r²SCAN+rVV10 run on one Zn atom on a free-standing octahedral (1T) PtS2 monolayer missing one S atom from its upper face, at the highest point of the minimum-energy path through the sheet finished: z (mid-plane of the sheet = 0) = 0.28 Å, Bader charge of Zn = 0.73 e, m_Hirshfeld(Zn) = 0.00 μ_B, spin moment of the whole cell (N↑ − N↓) = 0.0 μ_B, minimum Zn–Pt separation = 2.34 Å, minimum Zn–S separation = 2.44 Å